Calculated properties

PBEsol run on NbRuIr (P63/mmc) finished: formation energy = -0.32 eV per atom
optB88-vdW run on Hf3In3Al2 (P-62m) (remark: doubtful: it includes the strain energy of another functional's geometry) finished: formation energy = -0.22 eV per atom
PET-OMat-S (machine-learned potential) run on Ga5PAsSb3 (R3m) finished: formation energy = -0.18 eV per atom
PBEsol run on Lu4Pt4AlGa (C2/m) finished: formation energy = -1.11 eV per atom
SevenNet-l3i5 (machine-learned potential) run on CaLa2PtO (P4/mmm) finished: formation energy = -1.49 eV per atom
optB88-vdW run on Li3CaRu2Ga6 (R3m) (remark: doubtful: it includes the strain energy of another functional's geometry) finished: formation energy = -0.32 eV per atom
r2SCAN+D3(BJ) run on YGe2TaO8 (I-4m2) finished: formation energy = -2.63 eV per atom
PBEsol run on NaRbSeO4 (I-4) finished: formation energy = -1.41 eV per atom